compound & case & functional & remark & ε∞ (E ⊥ c) & electronic dielectric constant along [0001] \\
\hline
wurtzite GaN alloyed with Sr and Hf at 4.17% and 4.17% of the cation sites, respectively & fully relaxed, single Ga$_{44}$Sr$_2$Hf$_2$N$_{48}$ SQS & r²SCAN+rVV10 & this method missed its lab check & 5.57 & 5.75 \\
wurtzite GaN alloyed with Li and Hf at 12.5% and 25% of the cation sites, respectively & fully relaxed, single Ga$_{30}$Hf$_{12}$Li$_6$N$_{48}$ SQS & DFT (PBEsol) & the same calculation in r2SCAN+rVV10 missed its lab check & 6.27 & 6.67 \\
ZnO (wurtzite, P6_3mc) & no applied stress or strain & r2SCAN meta-GGA & the same calculation in r2SCAN+rVV10 missed its lab check & 4.34 & 4.40 \\
wurtzite GaN with Sc on 41.7% of the cation sites, with the dopants filling whole columns along c & stress-free, Ga28Sc20N48 cell & DFT (PBEsol) & the same calculation in r2SCAN+rVV10 missed its lab check & 6.32 & 6.46 \\
wurtzite AlN doped with Zr (6.25% of cation sites), charge-compensated by cation vacancies (2.08% of cation sites) & (0001) film, in-plane biaxial strain +1%, a single quasi-random Al$_{44}$Zr$_3$N$_{48}$ configuration & DFT (PBEsol) & the same calculation in r2SCAN+rVV10 missed its lab check & 4.86 & 5.11 \\
wurtzite GaN with Lu on 16.7% of the cation sites & stress-free, one quasi-random Ga40Lu8N48 cell & DFT-LDA & the same calculation in r2SCAN+rVV10 missed its lab check & 5.99 & 6.14 \\
wurtzite ZnO with Ti on 2.08% of the cation sites and compensating vacancies on 2.08% of the cation sites & stress-free, one quasi-random Zn46TiO48 cell & r²SCAN+rVV10 & this method missed its lab check & 4.33 & 4.40 \\
hexagonal wurtzite Al$_{0.67}$Sc$_{0.33}$N with a cation-site Ti fraction of 8.33% and an anion-site C fraction of 8.33% & fully relaxed, single Al$_{28}$Sc$_{16}$Ti$_4$C$_4$N$_{44}$ SQS & HSE06 hybrid DFT & the same calculation in r2SCAN+rVV10 missed its lab check & 5.26 & 5.59 \\
wurtzite AlN alloyed with Zn and Zr at 16.7% and 16.7% of the cation sites, respectively & (0001) film, in-plane biaxial strain +3%, a single quasi-random Al$_{32}$Zn$_8$Zr$_8$N$_{48}$ configuration & DFT-LDA & the same calculation in r2SCAN+rVV10 missed its lab check & 5.73 & 5.99 \\
wurtzite AlN with 8.33% Sb on the cation sublattice & fully relaxed, single Al$_{44}$Sb$_4$N$_{48}$ SQS & HSE06 hybrid DFT & the same calculation in r2SCAN+rVV10 missed its lab check & 4.85 & 4.95 \\
wurtzite Al$_{0.75}$Sc$_{0.25}$N with 8.33% La on the cation sublattice & (0001) film, in-plane biaxial strain 0%, a single quasi-random Al$_{32}$Sc$_{12}$La$_4$N$_{48}$ configuration & r²SCAN+rVV10 & this method missed its lab check & 5.28 & 5.42 \\
wurtzite AlN with Sc on 50% of the cation sites, with the dopants filling adjacent basal planes in turn & stress-free, Al24Sc24N48 cell & DFT-LDA & the same calculation in r2SCAN+rVV10 missed its lab check & 5.86 & 5.85 \\
wurtzite Al$_{0.67}$Sc$_{0.33}$N alloyed with Mg and Ti at 4.17% and 4.17% of the cation sites, respectively & fully relaxed, single Al$_{28}$Sc$_{16}$Ti$_2$Mg$_2$N$_{48}$ SQS & r2SCAN meta-GGA & the same calculation in r2SCAN+rVV10 missed its lab check & 5.11 & 5.41 \\
wurtzite Al$_{0.67}$Sc$_{0.33}$N alloyed with Zn and Si at 2.08% and 2.08% of the cation sites, respectively & fully relaxed, single Al$_{30}$Sc$_{16}$SiZnN$_{48}$ SQS & DFT-LDA & the same calculation in r2SCAN+rVV10 missed its lab check & 5.39 & 5.71 \\
wurtzite AlN alloyed with Ca and Zr at 8.33% and 8.33% of the cation sites, respectively & (0001) film, in-plane biaxial strain -2%, a single quasi-random Al$_{40}$Ca$_4$Zr$_4$N$_{48}$ configuration & r²SCAN+rVV10 & this method missed its lab check & 4.67 & 4.90 \\
wurtzite GaN with 50% Sc on the cation sublattice & (0001) film, in-plane biaxial strain -1%, a single quasi-random Ga$_{24}$Sc$_{24}$N$_{48}$ configuration & DFT (PBEsol) & the same calculation in r2SCAN+rVV10 missed its lab check & 6.35 & 6.65 \\
wurtzite GaN with 16.7% Gd on the cation sublattice & (0001) film, in-plane biaxial strain +3%, a single quasi-random Ga$_{40}$Gd$_8$N$_{48}$ configuration & r²SCAN+rVV10 & this method missed its lab check & 6.12 & 6.05 \\
wurtzite GaN alloyed with Zn and Zr at 8.33% and 8.33% of the cation sites, respectively & fully relaxed, single Ga$_{40}$Zn$_4$Zr$_4$N$_{48}$ SQS & DFT (PBEsol) & the same calculation in r2SCAN+rVV10 missed its lab check & 6.28 & 6.55 \\
wurtzite AlN with La on 8.33% of the cation sites & (0001) film at +2% biaxial strain, one quasi-random Al44La4N48 cell & DFT-LDA & the same calculation in r2SCAN+rVV10 missed its lab check & 5.06 & 5.19 \\
wurtzite ZnO with Be on 8.33% of the cation sites & stress-free, one quasi-random Zn44Be4O48 cell & HSE06 hybrid DFT & the same calculation in r2SCAN+rVV10 missed its lab check & 3.66 & 3.73 \\
wurtzite GaN with 8.33% Sc on the cation sublattice & (0001) film, in-plane biaxial strain -1%, a single quasi-random Ga$_{44}$Sc$_4$N$_{48}$ configuration & r2SCAN meta-GGA & the same calculation in r2SCAN+rVV10 missed its lab check & 5.41 & 5.64 \\
wurtzite AlN with Sc on 27.1% of the cation sites & (0001) film at +1% biaxial strain, one quasi-random Al35Sc13N48 cell & DFT (PBEsol) & the same calculation in r2SCAN+rVV10 missed its lab check & 5.27 & 5.57 \\
wurtzite GaN with 25% La on the cation sublattice & fully relaxed, single Ga$_{36}$La$_{12}$N$_{48}$ SQS & r²SCAN+rVV10 & this method missed its lab check & 6.55 & 6.59 \\
Al$_{0.83}$Sc$_{0.17}$N (wurtzite), O content 6.25% of anion sites, compensating cation vacancies 2.08% of cation sites & fully relaxed, single Al$_{39}$Sc$_8$N$_{45}$O$_3$ SQS & HSE06 hybrid DFT & the same calculation in r2SCAN+rVV10 missed its lab check & 4.32 & 4.55 \\
wurtzite AlN alloyed with Mg and Si at 4.17% and 4.17% of the cation sites, respectively & fully relaxed, single Al$_{44}$Mg$_2$Si$_2$N$_{48}$ SQS & r²SCAN+rVV10 & this method missed its lab check & 4.20 & 4.39 \\
wurtzite AlN with 16.7% Lu on the cation sublattice & (0001) film, in-plane biaxial strain +3%, a single quasi-random Al$_{40}$Lu$_8$N$_{48}$ configuration & r²SCAN+rVV10 & this method missed its lab check & 4.69 & 4.87 \\
wurtzite GaN alloyed with Be and Ti at 4.17% and 4.17% of the cation sites, respectively & fully relaxed, single Ga$_{44}$Be$_2$Ti$_2$N$_{48}$ SQS & DFT (PBEsol) & the same calculation in r2SCAN+rVV10 missed its lab check & 5.96 & 6.18 \\
wurtzite Al$_{0.75}$Sc$_{0.25}$N alloyed with Zn and Zr at 2.08% and 2.08% of the cation sites, respectively & fully relaxed, single Al$_{34}$Sc$_{12}$ZrZnN$_{48}$ SQS & r²SCAN+rVV10 & this method missed its lab check & 4.91 & 5.12 \\
wurtzite AlN with Si on 6.25% of the cation sites and compensating vacancies on 2.08% of the cation sites & stress-free, one quasi-random Al44Si3N48 cell & r2SCAN meta-GGA & the same calculation in r2SCAN+rVV10 missed its lab check & 4.19 & 4.37 \\
wurtzite Al$_{0.83}$Sc$_{0.17}$N with 50% Ga on the cation sublattice & fully relaxed, single Ga$_{24}$Al$_{16}$Sc$_8$N$_{48}$ SQS & HSE06 hybrid DFT & the same calculation in r2SCAN+rVV10 missed its lab check & 4.91 & 5.06 \\
wurtzite ZnO with Mg on 66.7% of the cation sites & (0001) film at -3% biaxial strain, one quasi-random Mg32Zn16O48 cell & r²SCAN+rVV10 & this method missed its lab check & 3.17 & 3.26 \\
wurtzite Al$_{0.75}$Sc$_{0.25}$N doped with Si (6.25% of cation sites), charge-compensated by cation vacancies (2.08% of cation sites) & (0001) film, in-plane biaxial strain 0%, a single quasi-random Al$_{32}$Sc$_{12}$Si$_3$N$_{48}$ configuration & r2SCAN meta-GGA & the same calculation in r2SCAN+rVV10 missed its lab check & 4.78 & 5.00 \\